First-principles data

| Formula | Space group | Case | Theory | Formation energy [eV] |
|---|---|---|---|---|
| Ni3 Pt1 Si4 | Pmc2_1, orthorhombic | neutral native platinum interstitial (Pt_i), vs. pure elements, 32 atoms/cell | PET-OMat-S (machine-learned potential) | 0.45 |
| MgO | Fm-3m | neutral H interstitial, 54-atom cell, Mg-rich | MACE-MPA-0 (machine-learned potential) | 3.54 |
| Cd1 Mg1 O6 Sn2 | R3, rhombohedral | neutral native magnesium interstitial (Mg_i), vs. pure elements, 40 atoms/cell | GGA-PBE | 0.32 |
| C4 Ta3 Zr1 | P2_1/m, monoclinic | neutral vacancy on the carbon sublattice (VC) (next to 5 Ta and 1 Zr), vs. pure elements, 32 atoms/cell | MACE-MPA-0 (machine-learned potential) | 0.68 |